{"formula": "non-crystalline InGaZnO4 formed by cooling at 3 kelvin per picosecond", "case": "O atom (neighbours Zn at 1.96 Å (which has 4 O), In at 2.04 Å (6 O), In at 2.09 Å (6 O); 2.54 Å from the defect) at interstitial H (charge -1; as H on metal; nearest metals Ga at 1.7 Å, Zn at 1.8 Å, Ga at 2.5 Å, In at 2.9 Å and In at 3.2 Å)", "xc": "HSE06 on r2SCAN geometries", "remark": "such values missed their lab check; a learned potential made the glass; usually not the lowest form at this charge", "quadrupole coupling C_Q of ¹⁷O [MHz]": 4.65, "field-gradient asymmetry η": 0.34}